Formula, Symmetry, System, Theory, Remark, Result
subsurface interstitial N under the Si-terminated MnP-type RhSi(011) surface, -, "axes b < a < c, the most weakly bound atom of an adsorbed layer of 10.1 N atoms/nm² (8 per cell), with the others left on the surface, most stable site 2.15 to 4.3 Å deep", rev-vdW-DF2, "a whole plane shifted sideways, so it may depend on the slab's size; metastable, as a structure with a displaced host atom lies lower", vibrational frequency of N in the fixed host (lowest of three modes) 489 cm⁻¹; vibrational frequency of N in the fixed host (middle of three modes) 621 cm⁻¹; vibrational frequency of N in the fixed host (highest of three modes) 665 cm⁻¹
Ti interstitial in a-LaAlO3, -, "charge state 0, averaged over the lowest-energy site in each cell", PBEsol on r²SCAN geometries, not checked against measurements; a learned potential made the glass; charge or spin leaves the guest in some cells, solution energy (against bulk Ti) 1.92 eV; solution energy (against a free Ti atom) -3.90 eV
the aqueous cleavage of the Si-O bond of Si(OSiH3)(CH3)2-OSiH3 (a cluster model of a low-k organosilicate) by HF2⁻ with NH4⁺, -, "3 further explicit waters, etchant at 1 mol/L, its parts already together, associative path", r²SCAN-D4/SMD//B3LYP-D4, this method missed its lab check, "Gibbs energy of the reactant complex relative to the separated reactants (25 °C) 25.9 kJ/mol; Gibbs energy of the first transition state relative to the separated reactants (Si-F forms and H transfer, 25 °C) 72.5 kJ/mol; Gibbs energy of the intermediate relative to the separated reactants (adduct, 25 °C) 64.9 kJ/mol; Gibbs energy of the second transition state relative to the separated reactants (Si-O breaks and 2 H transfers, 25 °C) 69.5 kJ/mol; Gibbs energy of the product complex relative to the separated reactants (25 °C) 29.0 kJ/mol"
alpha-quartz SiO2, P3221, "Cu-Hf pair (Cu_i–Hf_Si), charge +2, spin 1/2, about C1 symmetry, nucleus: Hf with 4 O at 1.88 to 2.02 Å, part of the defect, 2.97 Å from the atom with the most spin", PBEsol on HSE06 geometries, -, net spin on the atom (in its Voronoi cell) -0.003 electrons
gas-phase protolytic ligand exchange between Ga(C2H5)3 and CH3C(O)OH forming Ga(CH3C(O)O)(C2H5)2 and C2H6, -, -, transition-state theory with Eckart tunneling on r²SCAN-D4//ωB97X-D3(BJ), "the same calculation in ωB97M-V missed its lab check on rates; overstated, as the saddle lies below the reactants", "log10 of the rate constant in cm³ molecule⁻¹ s⁻¹ (100 °C, high-pressure limit) -9.5; log10 of the rate constant in cm³ molecule⁻¹ s⁻¹ (200 °C, high-pressure limit) -9.9; log10 of the rate constant in cm³ molecule⁻¹ s⁻¹ (300 °C, high-pressure limit) -10.7; log10 of the rate constant in cm³ molecule⁻¹ s⁻¹ (400 °C, high-pressure limit) -11.4"
"thermal ALD of MoSi2 on Si-terminated hexagonal MoSi2(10-11) from Mo((CH3)3CN)2(N(CH3)2)2, then SiCl4, then H2", -, "doses: 10 Pa for 2 s then 100 Pa for 10 s then 100 Pa for 10 s, with 5 s purges", a mean-field microkinetic model on rev-vdW-DF2 (worse than guessing on published processes), "this model missed its lab check; growth from the precursor alone may be false; the model has no sink for the precursor's carbon, so any that stays limits growth; some by-products' volatility is assumed; saturation is unsure, as dense layers rebuild the surface; no growth of MoSi2, with solid C favoured; that may be false, as this functional puts deposition too far uphill", net Mo growth per cycle (200 °C) 0.039 atoms/nm²; net Si growth per cycle (200 °C) 0.00 atoms/nm²
one Pb atom on free-standing monolayer 1H-WSe2 with two neighbouring Se vacancies in the upper face, -, where it lands from below, r²SCAN+rVV10, this method missed its lab check, height above the sheet's mid-plane -3.99 Å
amorphous Ga-Zn oxide (Ga:Zn = 5:1), -, "O atom (bonded to 3 Ga; 3.11 Å from the defect) at an O vacancy holding two H (charge +2; as one H on metal and a hydroxyl; the missing O was bonded to 3 Ga; nearest metals Ga at 1.8 Å, Ga at 2.0 Å, Ga at 2.2 Å, Ga at 3.1 Å and Zn at 3.6 Å)", r²SCAN, "not checked against measurements; a learned potential made the glass; without the cell's charged background, about 0.2 eV higher per unit of positive charge; with the core hole its sign may differ", initial-state O 1s binding-energy shift (relative to its element's mean in the defect-free film) -0.11 eV; initial-state O 1s binding-energy shift (relative to the same atom without the defect) 0.21 eV
interstitial C near the interface of SiO2 on 4H-SiC(1-100), -, "2.4 Å into the 4H-SiC from interface 1, bonded to 1 C + 2 Si at charge +2, bonded to 1 C + 3 Si at charge -2", TASK, one site in one model; shallow levels aren't counted; the defect moves or rebonds away from this site; its depth differs with its charge, stable charge with the Fermi level at the VBM of 4H-SiC 2 e; stable charge with the Fermi level at the CBM of 4H-SiC -2 e
baddeleyite-type HfO2, -, "N-N pair (N_O–N_O), O sites with 3 Hf ligands, mean bond length 2.08 Å, and 3 Hf ligands, mean bond length 2.08 Å, net spin moment 1 μB when the charge is +1 and 0 μB when it is 0", HSE06, it has rearranged away from the named sites; one charge is never the lowest (negative U), transition level above valence band (+1/0) 2.97 eV; transition level below conduction band (+1/0) 2.75 eV
Nb5 cluster on Rh(111), -, "most stable configuration found, no reaction with the surface", PBEsol, the same calculation in r2SCAN+rVV10 missed its lab check, binding energy per atom against isolated adatoms (positive if bound) -0.25 eV; energy to detach one atom as an isolated adatom -0.09 eV; energy per atom relative to the bulk metal 0.28 eV; energy to split into adsorbed clusters of 3 and 2 atoms -0.14 eV
a-In-Zn-O (cation ratio In:Zn = 1:5), -, "Zn atom (bonded to 4 O; 2.57 Å from the defect) at interstitial H (charge +1; as a hydroxyl; nearest metals Zn at 2.4 Å, Zn at 2.4 Å, Zn at 2.6 Å, Zn at 2.6 Å and In at 2.7 Å)", r²SCAN, such values missed their lab check; a learned potential made the glass, quadrupole coupling C_Q of ⁶⁷Zn -9.5 MHz; field-gradient asymmetry η 0.64
fully passivated Ge(100)-2×1 with one SH on each dimer atom along one side of the row and one H on each along the other, -, "band of the S-H stretch of weakly hydrogen-bonded SH bonded to Ge (mixed with the S-H stretch of SH bonded to Ge; one mode per cell) at the reacting site before the step S-H* + Hf(NMe2)4 → S-Hf(NMe2)3* + HNMe2, 1.3 nm² surface cell", r²SCAN+rVV10, -, mean length of the stretching bonds 1.346 Å; Cartesian force constant between the bond's two atoms (along the bond) 24.7 eV/Å²; share of the named motion in the band 50 %; hydrogen-bond length from H to S 2.90 Å
"hydroxylated m-ZrO2(001), OH_br density = 7.5 nm⁻² (br = bridging)", -, "reaction O-H* + HfCl4 → O-HfCl3* + HCl (first ligand exchange), 1.07 nm² supercell", r²SCAN+rVV10, this method missed its lab check on barriers; a higher saddle may lie on the way; a lower path may exist; the saddle covers only a later part of the step; the saddle covers only part of the step, reverse barrier (from the adsorbed products) 0.60 eV
bare Pt(111), -, "ordered monolayer of the phosphonic acid C2H7O3P (R-PO(OH)2 → RPO3H* + ½ H2, R = ethyl), 5 molecules per nm², 1 per cell", r²SCAN+rVV10 on rev-vdW-DF2 geometries, not checked against measurements; includes a rearrangement of the surface, "reaction energy per molecule (from the uncoated surface and the gas, negative if favourable) -1.16 eV"
a-In-Ga-O (cation ratio In:Ga = 1:2), -, "Ga atom (bonded to 4 O; 2.88 Å from the defect) at interstitial H (charge +1; as a hydroxyl; nearest metals Ga at 2.4 Å, Ga at 2.5 Å, In at 2.6 Å, Ga at 2.9 Å and In at 3.3 Å)", r²SCAN, such values missed their lab check; a learned potential made the glass; includes a lasting rearrangement of the glass, quadrupole coupling C_Q of ⁷¹Ga 17.8 MHz; field-gradient asymmetry η 0.66
Al4Sb3As, P-43m, "interstitial Ta, an ordered alloy, in the growth that favours it most, with chemical potentials relative to the elements of -0.44 eV for Ta", r²SCAN+rVV10 with HSE06 band edges, a lower state may be missing; not checked against measurements, formation energy with Fermi level at valence band top (charge +2) 1.75 eV; formation energy with Fermi level at valence band top (charge +1) 2.57 eV; formation energy with Fermi level at valence band top (charge 0) 3.77 eV; formation energy with Fermi level at valence band top (charge -1) 5.33 eV; formation energy with Fermi level in mid gap 3.17 eV
amorphous In-Ga-Zn-O (In:Ga:Zn = 1:4:1), -, "O atom (bonded to 1 In and 2 Ga; 2.87 Å from the defect) at an O vacancy holding one H (charge +1; as H on metal; the missing O was bonded to 1 In, 1 Ga and 1 Zn; nearest metals Ga at 1.9 Å, In at 2.1 Å, Zn at 2.2 Å, Ga at 3.5 Å and Zn at 3.6 Å)", r²SCAN, such values missed their lab check; a learned potential made the glass, quadrupole coupling C_Q of ¹⁷O 6.76 MHz; field-gradient asymmetry η 0.17
tetragonal (P42/nmc) ZrO2 with Zn on 3.12% of the cation sites and compensating vacancies on 1.56% of the O sites, -, "clamped to the polar phase's (001) plane at 0% biaxial strain, in its own lowest orientation, one quasi-random Zr31ZnO63 cell", r²SCAN+rVV10, this method missed its lab check, energy relative to the polar Pca21 film 18.2 meV per formula unit
"an NbOI2-type monolayer of NbOFCl (Cl and F on alternate bridges, with the metals paired across Cl)", -, "in a form with no polar shift, on the polar form's lattice", r²SCAN, not checked against measurements, energy relative to the polar form 37.59 meV per 8-atom cell
a single Hf adatom at an A step (with a square microfacet) of Ti(0001), -, -, PBEsol, the same calculation in r2SCAN+rVV10 missed its lab check on metal adatoms, "adsorption energy at the step's foot, from the free atom (negative if bound) -6.669 eV"
amorphous In-Ga-Zn-O (In:Ga:Zn = 5:1:3), -, "Ga atom (bonded to 4 O; 3.63 Å from the defect) at interstitial H (charge -1; as H on metal; nearest metals Zn at 1.7 Å, In at 1.9 Å, Zn at 2.5 Å, Ga at 2.9 Å and In at 3.2 Å)", HSE06 on r²SCAN geometries, such values missed their lab check; a learned potential made the glass; usually not the lowest form at this charge, quadrupole coupling C_Q of ⁷¹Ga 14.4 MHz
sapphire (Al2O3), -, "La-La pair (La_Al–La_Al), charge +1, spin 1/2, about C1 symmetry, nucleus: Al with 6 O at 1.80 to 2.01 Å, 1.96 Å from the atom with the most spin", HSE06, the isotropic part lacks core polarization, isotropic ²⁷Al hyperfine coupling a -14.9 MHz; axial ²⁷Al hyperfine coupling b (A∥ = a + 2b) 0.52 MHz
gaseous Rh(thd)(CO), -, "name: carbonyl(2,2,6,6-tetramethyl-3,5-heptanedionato)rhodium", G0W0@ωB97X-D3(BJ)//ωB97X-D3(BJ), not checked against measurements, "binding energy of occupied level 25 (counted from the highest, with levels of like energy grouped) 17.7 eV; binding energy of occupied level 26 (counted from the highest, with levels of like energy grouped) 18.6 eV; binding energy of occupied level 27 (counted from the highest, with levels of like energy grouped) 19.5 eV; binding energy of occupied level 28 (counted from the highest, with levels of like energy grouped) 20.9 eV; binding energy of occupied level 29 (counted from the highest, with levels of like energy grouped) 22.4 eV; binding energy of occupied level 30 (counted from the highest, with levels of like energy grouped) 23.7 eV"